DFT results

When wurtzite ZnO in which Li replaces 8.33% of the cations and 4.17% of the O sites are left vacant for charge compensation (zero stress, one Zn₄₄Li₄O₄₆ special quasirandom structure (SQS)) is calculated with r²SCAN+rVV10, the cell volume normalized per cation site is 23.47 Å3, the c/a is 1.612 and the mean wurtzite internal parameter u is 0.3785.
We ran r²SCAN+rVV10 on Sc,F-codoped t-ZrO₂ (P42/nmc) with 12.5% Sc on the cation sublattice and 6.25% F on the anion sublattice (zero stress, one Zr₂₈Sc₄O₆₀F₄ special quasirandom structure (SQS)) and found that its cell volume normalized per cation site is 33.65 Å3.